Simulation summary

Ti2FeS4 (C2/m, #12), (001) face, 5.1 Å thick | vdW-DF-C09 (remark: doubtful: it includes the strain energy of another functional's geometry) | surface energy: 1.91 J/m2
PtCoGeSi (P21, #4), (100) face, 14.3 Å thick | LDA (remark: doubtful: it includes the strain energy of another functional's geometry) | surface energy: 1.14 J/m2
orthorhombic SrSnO3 (Pnma), (001) surface, 5.8 Å film | PBE | surface energy: 0.92 J/m2
cristobalite-type AlPO4 (I-4, #82), (100) face, 10.2 Å thick | PBE+D3(BJ) (remark: doubtful: it includes the strain energy of another functional's geometry) | surface energy: 1.17 J/m2
geikielite (TiMgO3) (R-3, #148), (0001) face, 18.7 Å thick | rigid-ion Morse (force field) | surface energy: 2.23 J/m2
lautite (CuAsS), (010) face, 7.5 Å thick | MACE-MPA-0 (machine-learned potential) | surface energy: 0.28 J/m2
α-SnS (Pnma), (110) surface, 7.6 Å film | PBE | surface energy: 0.29 J/m2
CaSrSi (Pnma, #62), (010) face, 7.3 Å thick | PBEsol | surface energy: 0.84 J/m2
TiGeO4 (Cmmm), (010) surface, 9.6 Å film | PBE (remark: doubtful: it includes the strain energy of another functional's geometry) | surface energy: 0.96 J/m2
ordered Mg0.5Cd0.5Ag (Fm-3m, #225), (110) face, 9.3 Å thick | LDA | surface energy: 1.21 J/m2
Mo2W3Nb2 (C2/m, #12), (100) face, 9.9 Å thick | PET-OMat-S (machine-learned potential) | surface energy: 2.95 J/m2
MnP-type NiSi (Pnma), (001) surface, 5.6 Å film | r2SCAN (remark: doubtful: it includes the strain energy of another functional's geometry) | surface energy: 1.92 J/m2
TiMoN2 (P-3m1), (10-10) surface, 4.9 Å film | PBEsol | surface energy: 2.13 J/m2
wurtzite CuCl (P63mc, #186), (11-20) face, 5.6 Å thick | PBEsol | surface energy: 0.00 J/m2
anatase-type IrO2, (110) face, 4.1 Å thick | LDA (remark: doubtful: it includes the strain energy of another functional's geometry) | surface energy: 2.28 J/m2
β-Sn3N4, (0001) face, 6.9 Å thick | PBE+D3(BJ) (remark: doubtful: it includes the strain energy of another functional's geometry) | surface energy: 1.63 J/m2